crystal  space group  theory  remark  result
GaPd$_{3}$Sr$_{2}$  P6$_{3}$/mmc  r2SCAN  -  product of resistivity and electron mean free path along the least favourable axis 20.9 ×10⁻¹⁶ Ω m²
Ti2MnFePt2Al2  P-4m2  r2SCAN  -  distance between the nearest iron and aluminum atoms 2.61 Å; distance between the nearest platinum and aluminum atoms 2.61 Å; distance between the nearest titanium and iron atoms 2.61 Å; distance between the nearest titanium and manganese atoms 2.61 Å; distance between the nearest titanium and platinum atoms 2.61 Å
N$_{3}$Nb$_{32}$  P2/m  r2SCAN  -  plasma frequency 3.92 eV; v$_{F}$,rms 3.29 ×10⁵ m/s; product of electrical resistivity ρ and carrier mean free path λ 11.2 ×10⁻¹⁶ Ω m²; plasma frequency along the direction where it is lowest 2.49 eV; highest plasma frequency ω$_{p}$ in any direction 5.72 eV; product of resistivity and electron mean free path along the most favourable axis 5.39 ×10⁻¹⁶ Ω m²
ErNb$_{6}$Sn$_{5}$  R$\bar{3}$m  r2SCAN  -  reflectivity for light of wavelength 450 nm 48 %; reflectivity for light of wavelength 550 nm 49 %; reflectivity for light of wavelength 633 nm 51 %; reflectivity for light of wavelength 650 nm 51 %
AcAl$_{3}$Pd$_{2}$  P6/mmm  r2SCAN  -  average Bader charge of Ac 1.60 e; average Bader charge of Pd -1.86 e; average Bader charge of Al 0.71 e
C$_{11}$H$_{16}$Cl$_{3}$N$_{3}$OV  P2$_{1}$  r²SCAN+rVV10  -  convex hull distance ΔE$_{hull}$ 194 meV/atom; E$_{coh}$ per atom 4.59 eV/atom; density ρ 1.64 g/cc
CrS$_{3}$V  R$\bar{3}$  r2SCAN  -  energy separation to the next valence band of the same spin 0.04 eV
MgNiO$_{9}$P$_{2}$Ti  Pnma  r²SCAN+U  -  2p orbital population per O atom (occupied states) 5.1; band center ε_2p − E$_{VBM}$ of occupied O states -3.13 eV
Na$_{3}$Pm$_{2}$Se$_{6}$Tm  C2/m  r²SCAN+rVV10  4f levels left out  convex hull distance ΔE$_{hull}$ 4 meV/atom; density ρ 5.38 g/cc
BiLa$_{3}$Te$_{3}$  R$\bar{3}$  HSE06  -  computed VBM–CBM gap 0.9 eV
GaH$_{2}$O$_{6}$Pu  P$\bar{1}$  r2SCAN  -  convex hull distance ΔE$_{hull}$ 112 meV/atom; E$_{coh}$ per atom 4.59 eV/atom; density ρ 6.52 g/cc; heat of formation with spin-orbit effects included -1.867 eV/atom
AcSeCl  Pnma  HSE06  -  computed VBM–CBM gap 2.5 eV
F$_{7}$RhTl$_{3}$  P1  r²SCAN+rVV10  -  absolute value of the spin moment μ$_{S}$ at the Rh site (SOC included) 0.49 μB
Al$_{2}$Sr$_{3}$Zn$_{4}$  C2/m  r2SCAN  -  plasma frequency 3.29 eV; v$_{F}$,rms 4.48 ×10⁵ m/s; product of electrical resistivity ρ and carrier mean free path λ 22.1 ×10⁻¹⁶ Ω m²; plasma frequency along the direction where it is lowest 2.52 eV; highest plasma frequency ω$_{p}$ in any direction 4.14 eV; product of resistivity and electron mean free path along the most favourable axis 15.1 ×10⁻¹⁶ Ω m²
Sc2TiZn  P4/mmm  r2SCAN  -  interband part of Im ε(ω) at a photon energy of 0.5 eV 52; interband part of Im ε(ω) at a photon energy of 0.75 eV 40; interband part of Im ε(ω) at a photon energy of 1 eV 42; interband part of Im ε(ω) at a photon energy of 1.25 eV 33; interband part of Im ε(ω) at a photon energy of 1.5 eV 20; interband part of Im ε(ω) at a photon energy of 2 eV 15
Y3PdCu2  Cmmm  r2SCAN  -  interband part of Im ε(ω) at a photon energy of 0.5 eV 61; interband part of Im ε(ω) at a photon energy of 0.75 eV 36; interband part of Im ε(ω) at a photon energy of 1 eV 23; interband part of Im ε(ω) at a photon energy of 1.25 eV 12; interband part of Im ε(ω) at a photon energy of 1.5 eV 8.3; interband part of Im ε(ω) at a photon energy of 2 eV 7.1
BaCu$_{2}$Sn  P6$_{3}$/mmc  r2SCAN  -  heat of formation -0.3 eV/atom
C$_{14}$H$_{10}$O$_{4}$Sn  P$\bar{1}$  r2SCAN  -  non-SOC r2SCAN band gap 2.36 eV
K2Mg[B6O7(OH)6]2·4H2O  P-1  r2SCAN  -  elastic stiffness constant C$_{11}$ 47.0 GPa; elastic stiffness constant C$_{12}$ 15.3 GPa; elastic stiffness constant C$_{13}$ 17.1 GPa; elastic stiffness constant C$_{22}$ 56.1 GPa; elastic stiffness constant C$_{23}$ 17.3 GPa; elastic stiffness constant C$_{33}$ 48.6 GPa
C6H38B2MgN18  R-3  r²SCAN + SOC  -  valence-band spin splitting Δ$_{v}$ 0.00 meV; valence-band linear Rashba/Dresselhaus spin-splitting coefficient 0.00 eV Å; conduction band spin-splitting energy 0.00 meV; conduction-band spin-splitting coefficient α 0.00 eV Å
AuCu$_{2}$Hf  Pmmn  r2SCAN  -  V/N 15 Å³ per atom
LaSb$_{6}$Sc$_{5}$  C2/m  r²SCAN+rVV10  -  average atomic basin volume of lanthanum from Bader analysis 22.5 Å3; average atomic basin volume of scandium from Bader analysis 12.5 Å3; average atomic basin volume of antimony from Bader analysis 39.3 Å3
BaBr$_{6}$Tc  C2/m  r²SCAN+rVV10  -  electron DOS mass m$_{de}$ 4.6 m₀; effective density of states in the conduction band at 300 K 2.5e+20 cm^-3; gap to the next-higher conduction band in the same spin channel 0.09 eV; hole effective mass m$_{p}$* 1.3 m₀; valence-band density-of-states effective mass 1.4 m₀; 300 K effective density of valence-band states N$_{V}$ 4e+19 cm^-3
CaCl$_{6}$CsTm  P312  r²SCAN+rVV10  -  average Bader charge of Cs 0.90 e; average Bader charge of Ca 1.60 e; average Bader charge of Tm 2.14 e; average Bader charge of Cl -0.77 e
ordered Ag$_{2}$Te$_{0.5}$S$_{0.5}$  Imma  r2SCAN  -  distance between the nearest silver and sulfur atoms 2.68 Å; distance between the nearest silver and tellurium atoms 2.88 Å
ThNi2  P6/mmm  r2SCAN  -  interband part of Im ε(ω) at a photon energy of 3 eV 15; interband part of Im ε(ω) at a photon energy of 5 eV 7.2
C$_{26}$H$_{30}$N$_{2}$NiO$_{4}$P$_{2}$S$_{4}$  P$\bar{1}$  r²SCAN+rVV10  -  heat of formation -0.2 eV/atom
As$_{2}$Ga$_{2}$K$_{2}$O  C2/m  r²SCAN shifted to the HSE06 gap  -  refractive index at 589 nm in a direction 12° from the a axis 2.45; refractive index at 589 nm at 19° to the c axis 3.05; refractive index n$_{b}$ at 589 nm 3.34
Pt$_{6}$SnZn  P4/mmm  r2SCAN  -  ratio of absorption cross-section to particle volume for a small sphere suspended in water at wavelengths of 400 to 700 nm 11 μm²/μm³; ratio of absorption cross-section to particle volume for a small sphere suspended in water at wavelengths of 700 to 1350 nm 3.1 μm²/μm³
Cu$_{3}$FrNa$_{2}$P$_{2}$  R$\bar{3}$m  r2SCAN  -  non-SOC r2SCAN band gap 0.56 eV
KOCN  R3m  r2SCAN  -  electron effective mass in the ab plane 0.61 m₀; conduction-band effective mass along c 0.83 m₀
C12H11N3O  P21  r²SCAN + SOC  -  valence-band spin splitting Δ$_{v}$ 0.00 meV; conduction band spin-splitting energy 0.00 meV